[DFT (r2SCAN)] tetragonal ZrSiO₄ in No. 141, hydrogen interstitial paired with a zirconium vacancy, most stable configuration of each charge state (remark: not checked against measurements): relaxation volume (charge -1, Fermi level at the valence band top) = 3.9 Å³, relaxation volume (charge -1, Fermi level at the conduction band bottom) = -0.5 Å³, slope of the formation energy with tensile biaxial strain in the (001) plane (charge -1, Fermi level at the valence band top) = -3 meV/%, slope of the formation energy with tensile strain under uniaxial stress along [100] (charge -1, Fermi level at the valence band top, minimum over orientations) = -59 meV/%, slope of the formation energy with tensile strain under uniaxial stress along [100] (charge -1, Fermi level at the valence band top, maximum over orientations) = 56 meV/%
[HSE06 ΔSCF on r²SCAN+rVV10 geometries] ZrO₂(1̄11) (monoclinic, hydroxylated, bridging OH at 4.5 nm⁻²), surface Zr atom (bonded to 6 O, and to F of the adsorbate; 1.7 Å below the adsorbate-free surface's top heavy atom; one of 3 alike) beside reacted NF3 (split into NO (with O from the slab, with no bond to the surface) and 3 × F (on Zr)), θ = 0.75 nm⁻² (remark: its lab check passed, but had no case like this; other products may be lower; less sure for a transition metal in a compound): core-level Zr 3d5/2 binding-energy shift (relative to the substrate's own line) = 0.28 eV
[rev-vdW-DF2//r²SCAN+rVV10] clean TiN(100) surface, reaction [C4H10O3Si]H* + MoO2Cl2 → [C4H10O3Si]MoOCl2(OH)* at a full inhibitor layer of butyltrihydroxysilane (bound by Si(nBu)(OH)3 → SiC4H11O3* + ½ H2; 5.6 per nm²), less one molecule per cell,, in-plane cell area 1.78 nm² (remark: not checked against measurements; the top may be a constrained point on the way into the layer): transition-state energy (relative to the separated reactants) = -0.09 eV
[RPBE] orthorhombic YSi in No. 63, substitutional carbon on the silicon site (remark: not checked against measurements): formation energy relative to that of C's most stable site (extreme Y-rich limit, where a native defect costs no energy) = 0.00 eV, formation energy relative to that of C's most stable site (extreme Si-rich limit, where a native defect costs no energy) = 2.44 eV, formation energy relative to that of C's most stable site (chemical potentials midway between their two extremes) = 0.83 eV
[DFT (r2SCAN)] polar Pca2₁ phase of HfO₂ with 18.8 cat.% Ti, stress-free boundary conditions, one quasirandom Hf₂₆Ti₆O₆₄ simulation cell, whole-cell polarization switching that swaps polar and spacer layers (remark: not checked against measurements): switching barrier = 13.0 meV per formula unit, energy of the reversed state relative to the start, with the dopants left in place = -11.6 meV per formula unit, spontaneous polarization (half the charge switched along c) = 43.5 μC/cm²
[rev-vdW-DF2//r²SCAN+rVV10] chlorine-terminated Si(001)-2×1 surface with SB steps in the rebonded configuration, reaction GeH4(g) + Cl* → H* + GeH3Cl(g) (exchange with a surface group; the two bonds swap partners) at a surface Si atom that is rebonded to a step, in-plane supercell area 4.73 nm² (remark: not checked against measurements): activation barrier (from the adsorbed state) = 1.50 eV, transition-state energy (relative to the separated reactants) = 1.28 eV, reverse barrier (from the adsorbed products) = 1.15 eV, overall barrier (largest rise from any state to a later one, desorption included) = 1.50 eV
[PBEsol ΔSCF on r²SCAN geometries] α-quartz SiO2 in P3221, vacancy of O next to a vacancy of Si, charge -2, atom: O with 1 Si at 1.54 Å, 1.8 Å from the defect (remark: such values missed their lab check): core-level O 1s binding-energy shift (relative to the perfect crystal) = -5.34 eV
[optB88-vdW//r²SCAN+rVV10] a-InGaZnO₄ with a surface OH coverage of 6.9 per nm², reaction O-H* + Ru(EtCp)2 → O-Ru(EtCp)* + EtCpH (Ru(EtCp)2 = bis(ethylcyclopentadienyl)ruthenium) at a full inhibitor layer of (dimethylamino)trimethylsilane (bound by SiMe3(NMe2) + H* → SiC3H9* + C2H7N; 3.4 per nm²), in-plane cell area 1.16 nm² (remark: not checked against measurements; crowded by its periodic images; from a constrained structure, not a true saddle; one patch of a glass that a learned potential made; the slab has a lower form): activation barrier (from the adsorbed state) = 5.14 eV
[r²SCAN-D4//ωB97X-D3(BJ)] reactant complex of the gas-phase oxidative addition CoCp(CO) + N2H4 → Co(NH2)2Cp(CO), spin multiplicity 3 (remark: not checked against measurements): enthalpy at 298 K relative to the separated reactants = -61.5 kJ/mol
[DD-PBE0] F_O defect in a-In-Ga-Zn-O with a cation ratio of In:Ga:Zn = 5:1:6, threefold O site in the pristine host with Ga at 1.82 Å and In at 2.15 and 2.16 Å, EF = EC, ½F₂ and ½O₂ as references (remark: a learned potential made the glass; not checked against measurements; one site in one model; may include the glass's own relaxation): formation energy (charge +1) = -0.65 eV, formation energy (charge -1) = 1.49 eV
[RPBE//r²SCAN+rVV10] initially bare Si0.5Ge0.5(100), with buckled dimers (p(2×2)), after adsorbing 3.3 Br per nm², reaction Br(g) → Br(surface), 1.23 nm² slab cell (remark: r2SCAN+rVV10 missed its lab check on metals; one random arrangement of the alloy): mean reaction energy (from zero up to this coverage) = -2.90 eV
[DFT (r2SCAN)] amorphous ternary oxide containing indium and zinc in a mole ratio of 1 to 3, In atom (bonded to 5 O; 3.42 Å from the defect) at interstitial H (charge -1; as H on metal; nearest metals Zn at 1.6 Å, Zn at 1.8 Å, Zn at 1.8 Å, Zn at 2.5 Å and Zn at 3.3 Å) (remark: not checked against measurements; a learned potential made the glass; usually not the lowest form at this charge; without the cell's charged background, about 0.2 eV higher per unit of positive charge; with the core hole its sign may differ): initial-state In 1s binding-energy shift (relative to its element's mean in the defect-free film) = -0.03 eV, initial-state In 1s binding-energy shift (relative to the same atom without the defect) = -0.12 eV
[harmonic transition-state theory on rev-vdW-DF2] reaction of adsorbed cyclo[CCHCHCHCH] with adsorbed O to adsorbed cyclo[CCCHCHCH] and OH on Mo(111) (remark: this method missed its lab check on barriers): log10 of the forward rate constant in s⁻¹ (200 °C, per site at unit coverages) = 3.2, log10 of the forward rate constant in s⁻¹ (300 °C, per site at unit coverages) = 4.9, log10 of the forward rate constant in s⁻¹ (400 °C, per site at unit coverages) = 6.2, log10 of the backward rate constant in s⁻¹ (300 °C, per site at unit coverages) = 3.3
[a collision-limit estimate on ωB97M(2)//PBE0-D3(BJ)] gas-phase reaction AgCl(NMe3) → AgCl + NMe3 (remark: not checked against measurements): log10 of an upper bound on the high-pressure rate constant in s⁻¹ (200 °C) = 2.5, log10 of an upper bound on the high-pressure rate constant in s⁻¹ (300 °C) = 5.2, log10 of an upper bound on the high-pressure rate constant in s⁻¹ (400 °C) = 7.0
[PBEsol ΔSCF on r²SCAN+rVV10 geometries] clean α-Al₂O₃(0001), C atom (bonded to 2 F and C, and to Al of the surface) of intact adsorbed hexafluorobutadiene, θ = 0.73 nm⁻² (remark: not checked against measurements): core-level C 1s binding-energy shift (relative to C bonded to 2 F and C in gaseous C4F6) = -2.94 eV
[rev-vdW-DF2] CH₃CCH₃ adsorbed on the (131) surface of C54-phase TiSi₂ with mixed Si/Ti termination (lattice parameters a < b < c) (remark: this method missed its lab check): formation energy (against CH4(g) and H2(g)) = 1.60 eV
[optB88-vdW//rev-vdW-DF2] CH₂C/HfN(100) with mixed Hf/N termination (remark: the same calculation in rev-vdW-DF2 missed its lab check; the program warned about an electronic state): formation energy (against CH4(g) and H2(g)) = 2.88 eV
[DFT (r2SCAN)] amorphous ternary oxide containing indium and gallium in a mole ratio of 1 to 2, O atom (bonded to 1 In and 2 Ga; to 2 In and 2 Ga without the defect; 3.88 Å from the defect) at interstitial H (charge +1; as a hydroxyl; nearest metals Ga at 2.5 Å, In at 2.6 Å, In at 2.6 Å, In at 2.9 Å and In at 2.9 Å) (remark: not checked against measurements; a learned potential made the glass; includes a lasting rearrangement of the glass; without the cell's charged background, about 0.2 eV higher per unit of positive charge; with the core hole its sign may differ): initial-state O 1s binding-energy shift (relative to its element's mean in the defect-free film) = 0.15 eV, initial-state O 1s binding-energy shift (relative to the same atom without the defect) = -0.19 eV
[transition-state theory with Eckart tunneling on ωB97M-V//ωB97X-D3(BJ)] gas-phase reaction Al(CH3CH(CH3)O)(CH3)2 + Si(OH)3(Si(OH)3) → Al(Si(OH)3)(CH3)2 + Si(OH)3(OCH(CH3)2), second reactant: a molecular model of an oxygen vacancy, which is an Si-Si bond; surface modeled: silica (remark: not checked against measurements; the pair has a much lower bound form, so the molecule may stay on the site instead; another of the model's groups binds in the highest saddle, which may lie too low; overstated, as the saddle lies below the reactants): log10 of the rate constant in cm³ molecule⁻¹ s⁻¹ (100 °C, high-pressure limit) = -13.6, log10 of the rate constant in cm³ molecule⁻¹ s⁻¹ (200 °C, high-pressure limit) = -14.5, log10 of the rate constant in cm³ molecule⁻¹ s⁻¹ (300 °C, high-pressure limit) = -15.1, log10 of the rate constant in cm³ molecule⁻¹ s⁻¹ (400 °C, high-pressure limit) = -15.5
[hybrid DFT (HSE06)] 4H-SiC in No. 186, substitutional chromium on the silicon site, 4H polytype, charge -1, spin 3/2, on the quasi-cubic site of Si, about Cs symmetry, nucleus: C with 3 Si at 1.83 to 1.86 Å and 1 Cr at 2.00 Å, 2.0 Å from the atom with the most spin, mean of 2 alike: principal ¹³C hyperfine value (smallest in size) = -12.2 MHz, principal ¹³C hyperfine value (middle in size) = -14.5 MHz, principal ¹³C hyperfine value (largest in size) = -17.0 MHz, core-polarization part of the isotropic ¹³C hyperfine coupling = 2.43 MHz
[r²SCAN + a Boltzmann size-effect model] orthorhombic LuSi in No. 63, (110) single crystal, transport along [001], fully diffuse surface scattering (p = 0) (remark: not checked against measurements; its bulk resistivity comes from a calculation that missed its lab check): square-wire resistivity at 295 K (5 nm wide) = 17.0 μΩ cm, square-wire resistivity at 295 K (10 nm wide) = 13.2 μΩ cm, square-wire resistivity at 295 K (20 nm wide) = 11.2 μΩ cm
[PBEsol ΔSCF on r²SCAN+rVV10 geometries] pristine ruthenium (0001) substrate, C atom (in C4H12N2Ti; bonded to 3 H and N; one of 4 alike) of the adsorbed product of the step Ti(NMe2)3* → Ti(NMe2)2* + NMe2* (earlier: Ti(NMe2)4 dissociates at its bond to NMe2), θ = 0.99 nm⁻² (remark: not checked against measurements; the product may have lower forms): core-level C 1s binding-energy shift (relative to C bonded to 3 H and N in gaseous Ti(NMe2)4, after adding the adsorbate-free surface's work function) = -0.39 eV
[LDA on r²SCAN+rVV10 geometries] free-standing Hf₀.₅Zr₀.₅O₂ slab (parent phase: tetragonal P42/nmc, orientation: (112), cation layers: 10), bare slab with cations ordered in alternating Hf and Zr planes, Miller indices for a 3.6 × 3.6 × 5.2 Å cell (remark: not checked against measurements): energy of the crystal that it was cut from relative to the bulk monoclinic (P21/c) phase = 84.7 meV per cation
[scalar-relativistic r²SCAN] an isolated pair of neutral Na and As atoms, lowest electronic state found: highest occupied orbital energy (0.5 Å apart) = -5.61 eV, highest occupied orbital energy (0.6 Å apart) = -5.50 eV, highest occupied orbital energy (0.7 Å apart) = -5.87 eV, highest occupied orbital energy (0.8 Å apart) = -5.31 eV, highest occupied orbital energy (0.9 Å apart) = -5.03 eV, highest occupied orbital energy (1 Å apart) = -4.86 eV
[PBEsol on rescaled r²SCAN geometries] cubic Ir in No. 225, freestanding 1.11 nm (111) film, 5 atomic layers thick, top surface covered by an ordered fluorine overlayer at 7.8 atoms nm⁻² (remark: this method missed its lab check on elements' work functions): work function (mean of the top and bottom faces) = 6.49 eV
[ωB97M-V/SMD//B3LYP-D4] the first transition state in the aqueous cleavage of the Ge-Ge bond of GeH(OH)2-GeH3 (a cluster model of germanium) by OH⁻, 3 further explicit waters, etchant at 1 mol/L, associative path; at this point: Ge-O forms: Ge-Ge Wiberg bond order (bond to the leaving group) = 0.94, intrinsic atomic orbital charge on the central Ge = 1.04 e, intrinsic atomic orbital charge on the leaving Ge = 0.25 e, Ge-O Wiberg bond order (forming bond) = 0.05
[HSE06 (partly with r²SCAN force constants) + T-matrix and Boltzmann transport] GaN, substitutional lanthanum on the gallium site, defect charge q = 0, n_def = 1 × 10^20 cm^-3, orientation-averaged (remark: the same calculation in r2SCAN missed its lab check; from a small supercell, whose images affect the defect strongly): lattice thermal conductivity at 300 K (with only the defect's mass change) = 146 W/(m K), lattice thermal conductivity at 300 K (with only the defect's force-constant change) = 109 W/(m K)
[HSE06 on r²SCAN geometries] a-Ga₂O₃, O atom (bonded to 3 Ga; 3.45 Å from the defect) (the higher in coupling of 2 such) at an O vacancy holding one H (charge -1; as H on metal; the missing O was bonded to 4 Ga; nearest metals Ga at 1.2 Å, Ga at 1.5 Å, Ga at 3.2 Å, Ga at 3.4 Å and Ga at 3.4 Å) (remark: such values missed their lab check; a learned potential made the glass; metals trap two of the electrons, and in HSE06 such forms are almost never as stable as charge +1): quadrupole coupling C_Q of ¹⁷O = 5.08 MHz
[DFT (r2SCAN)] monoclinic HfO₂, substitutional bromine on the oxygen site, 3-fold Hf-coordinated O site, mean distance 2.08 Å, total magnetic moment 0 μB for q = +5 and 1 μB for q = +4 (remark: it has rearranged away from the named sites; one charge is never the lowest (negative U); an unsure charge correction; one charge would lose its carrier to a band; from an extrapolated curve; such values missed their lab check): relaxation energy (charge +5, from the geometry of charge +4) = 1.48 eV, Huang Rhys factor (charge +5, from the geometry of charge +4) = 30
[r²SCAN with HSE06 band edges + a polaron self-interaction correction] B-Nb₂O₅, titanium interstitial (remark: a lower state may be missing): zero phonon line (hole capture at charge +3) = 3.15 eV, relaxation energy (hole capture at charge +3) = 1.04 eV, mean phonon energy (hole capture at charge +3) = 72 meV, lower bound on the Huang Rhys factor (hole capture at charge +3) = 14.4, classical barrier to nonradiative capture (hole capture at charge +3) = 1.08 eV, emission width at 300 K (hole capture at charge +3) = 0.68 eV
[HSE06 on r²SCAN geometries] amorphous mixed oxide of indium, gallium and zinc in the atomic proportions 2:1:3, O atom (bonded to 1 In and 3 Zn at 1.96 to 2.18 Å), non-defective cell, melt-quench realization 2 (remark: such values missed their lab check; a learned potential made the glass): quadrupole coupling C_Q of ¹⁷O = -3.21 MHz
[HISS] threefold-coordinated Ga atom with one dangling bond and three N neighbours, near the interface between SiO₂ and the polar faces of GaN, 0.7 Å into the GaN from interface 1, the Ga face, (0001), of GaN against SiO2, total charge 0, reaction: Ga-H + H2O → Ga-OH + H2 (remark: one path at one site in one model; the molecule starts bonded to another atom; an end point may not be fully relaxed; the path dips below its end; not checked against measurements): reaction energy (final less initial state) = 2.40 eV